DFT results

1. W5Nb2Ta2 (space group Immm, #71): optB88-vdW (remark: doubtful: it includes the strain energy of another functional's geometry) energy of mixing from Nb4W5 and Ta4W5 in the I4/mmm structure -1.411 meV/atom